First-principles data

SevenNet-0 (machine-learned potential) predicts that CoNi2Si6 (#164) (under uniaxial strain of -2.4% in the [0001] direction) has an energy relative to the unstrained cell of 2.470 meV/atom and a uniaxial stress, positive in tension of -2.495 GPa.
HSE06@PBE gives Zn3HgSe4 (Pm) a computed smallest direct gap of 1.464 eV.
DFT-PBE predicts that GaY3N4 (P-43m) has a lowest optical phonon at the zone centre (negative if imaginary) of 145.2 cm⁻¹.
DFT-PBEsol gives ordered Sn0.25Si0.75 (#31) ([010]–[100] shear strain: +1.8%) (remark: doubtful: the gap is so narrow that the bands may be crossed or inverted) a computed smallest direct gap of 0.152 eV.
DFT-PBEsol gives Mg2BVO6 (#146) (under uniaxial strain of -1.5% in the [11-20] direction) an electron effective mass of 2.95 electron masses.
DFT-PBEsol predicts that SnGe4C (C2) has a volume of 18.6 Å³ per atom.
DFT-PBE predicts that MgGeSi2O7 (#5) (remark: without LO-TO splitting) has a highest zone-center phonon of 1040 cm⁻¹.
SCAN gives Ta4VN5 (#187) (-0.8% isotropic strain within the (0001) plane) a volume of 10.2 Å³ per atom.
DFT-PBEsol gives marcasite-type ruthenium diphosphide (#58) (at 8 GPa) a longest distance from Ru to its first shell of neighbours of 2.342 Å and a change in volume of -3.553 %.
EAM (force field) predicts that CoPdNi2 (#12) (under uniaxial strain of +2% in the [100] direction) has a volume of 12.2 Å³ per atom.
vdW-DF-C09 predicts that ScAgBr4 (P2/m) (-1.6% uniaxial strain along [001]) (remark: doubtful) has an electron effective mass of 1.43 electron masses.
DFT (LDA) predicts that GeSi11 (#115) has a hole mass (harmonic mean over directions) of 0.216 m_e.
DFT-r2SCAN predicts that LuGaPAs (Pmm2) has a computed band gap of 0.47 eV.
DFT-r2SCAN predicts that an isolated sheet of ordered Hf0.5Zr0.5S2 has an electron affinity of 5.18 eV.
MS2 gives L11 PtPd (#166) (-2% isotropic strain within the (0001) plane) a density of states within about 0.2 eV of the Fermi level of 1.620 states/eV per atom, a mean Fermi velocity of 3.759 10⁵ m/s, an energy relative to the unstrained cell of 14.26 meV/atom and a mean in-plane stress, positive in tension of -8.064 GPa.
DFT-PBEsol predicts that TiNb7N8 (#47) has a formation energy of -1.31 eV per atom.